First-principles data

compound & space group & theory & result & measured \\
\hline
BaPd$_{2}$In$_{2}$Ga & P4/mmm & r²SCAN & principal EFG component V$_{zz}$ at the Ga site 14.5 ×10²¹ V/m²; η of the EFG at Ga 0.00; abs(C$_{Q}$) for Ga 59.9 MHz; max. NQR freq. (Ga) 29.9 MHz & - \\
Na$_{2}$SnSe$_{3}$ & P2$_{1}$/c & r²SCAN+rVV10 & energy above hull (E$_{hull}$) 28 meV/atom; cohesive energy per atom 3.23 eV/atom; density 4.07 g/cc; ΔE$_{f}$ with SOC -0.919 eV/atom & Na2SnSe3 (monoclinic): density 3.92 g/cm³ (experimental density) \\
Ca2Au3Ga4Sb & P-4m2 & r²SCAN & ħω_p 4.72 eV; Fermi velocity v$_{F}$ (rms) 7.69 ×10⁵ m/s; ρ$_{0λ}$ product 17.7 ×10⁻¹⁶ Ω m²; ħω_p,min 3.46 eV; Drude plasma energy (maximum over directions) 5.23 eV; ρλ product along the best axis 14.4 ×10⁻¹⁶ Ω m² & - \\
IrPSe & Pmn2$_{1}$ & r²SCAN & formation energy from the elements -0.7 eV/atom & - \\